| Compound | Symmetry | Theory | Calculated density [g/cc] | E<sub>coh</sub> [eV per atom] | Fermi-level density of states [per eV per atom] |
|---|---|---|---|---|---|
| Li2CrTiO4 | Imma | DFT-r2SCAN | 4.17 | 5.45 | 0.184 |